According to GAM, orthorhombic scandium orthovanadate (ScVO4) (Cmcm) (remark: doubtful: it includes the strain energy of another functional's geometry) has an energy of formation of -2.50 eV/atom.
At the AM05 level, tetragonal BaP2V2 (I4/mmm) shows a volume of 19.1 Å³/atom.